First-principles data

DFT (PBE) gives ordered Zn1.5Mg1.5N2 (P2/m, no. 10) a ΔH_f of -0.3 eV/atom. revTPSS gives TaVC (P3m1) a ΔH_f of -0.6 eV/atom. DFT (PBE) gives ordered SrHf0.5Zr0.5O3 (P4/mmm, no. 123) a ΔH_f of -3.3 eV/atom. DFT (PBEsol) predicts that ordered InP0.2Sb0.8 (R3m, no. 160) (remark: doubtful: it includes the strain energy of another functional's geometry) has a ΔH_f of -0.1 eV/atom. AM05 predicts that Hf2TaMoSi4 (Pmm2, no. 25) (remark: doubtful: it includes the strain energy of another functional's geometry) has a ΔH_f of -0.4 eV/atom. In the lab, PdTe2 (P-3m1) shows a formation enthalpy of -75.75 kJ/mol (298.15 K, solution calorimetry). vdW-DF-cx predicts that PdTe2 (Pa-3, no. 205) (remark: doubtful: it includes the strain energy of another functional's geometry) has a ΔH_f of -0.3 eV/atom. r2SCAN+D3(BJ) predicts that TaWS2Te2 (Cm, no. 8) has a ΔH_f of -0.6 eV/atom. Experiment gives Ge2Sb2Te5 (layered tetradymite-like, P-3m1) a formation enthalpy of -96.16 kJ/mol (298 K, silver-saturated, extrapolated from 455-505 K, EMF of galvanic cells). DFT (PBEsol) gives Ge2Sb2Te5 (Cm) a ΔH_f of -0.1 eV/atom. DFT (PBEsol) gives ordered W0.2Mo0.8 (R-3m, no. 166) a ΔH_f of 0.4 eV/atom. PW91 predicts that Sc4C3 (R-3m, no. 166) (remark: doubtful: it includes the strain energy of another functional's geometry) has a ΔH_f of -0.4 eV/atom. DFT (PBE) gives ordered Hf0.5Zr0.5O2 (R-3m, no. 166) (remark: doubtful: it includes the strain energy of another functional's geometry) a ΔH_f of -3.4 eV/atom. DFT (PBE) gives NbMoCo4 (F-43m) (remark: doubtful: it includes the strain energy of another functional's geometry) a ΔH_f of 0.0 eV/atom. AM05 gives ordered AlP0.8As0.2 (R3m, no. 160) a ΔH_f of -0.5 eV/atom. DFT (LDA) predicts that Pb2CuO2Cl2 (I4/mmm, no. 139) has a ΔH_f of -1.2 eV/atom. r2SCAN+D3(BJ) predicts that BiSb3Se6 (R3m, no. 160) (remark: doubtful: it includes the strain energy of another functional's geometry) has a ΔH_f of -0.3 eV/atom. PET-MAD-S 1.6 (machine-learned potential) gives AlSbP2I2 (P2/m, no. 10) (remark: doubtful: it relaxed to a cell whose proportions differ from the given one's by over 8%) a ΔH_f of -0.1 eV/atom. SevenNet-0 (machine-learned potential) predicts that AgBaF3 (Pm-3m, no. 221) has a ΔH_f of -2.4 eV/atom. DFT (r2SCAN) predicts that FeGeSi (Cmmm, no. 65) (remark: doubtful: it includes the strain energy of another functional's geometry) has a ΔH_f of 0.0 eV/atom. DFT (r2SCAN) predicts that PbBiInTe4 (I-4m2, no. 119) has a ΔH_f of -0.2 eV/atom. MACE-MPA-0 (machine-learned potential) gives Mn2CoNiGe2 (P-6m2, no. 187) a ΔH_f of -0.2 eV/atom. MACE-MPA-0 (machine-learned potential) predicts that ScGe2SbTe5 (P3m1, no. 156) (remark: doubtful: it includes the strain energy of another functional's geometry) has a ΔH_f of -0.4 eV/atom. vdW-DF-cx predicts that MgPbS2 (Pmmn, no. 59) (remark: doubtful: it includes the strain energy of another functional's geometry) has a ΔH_f of -1.1 eV/atom. MACE-MPA-0 (machine-learned potential) predicts that Ga2Al2SnO8 (C2/m, no. 12) has a ΔH_f of -2.4 eV/atom. DFT (r2SCAN) predicts that TiAlO3 (R3c) has a ΔH_f of -3.2 eV/atom.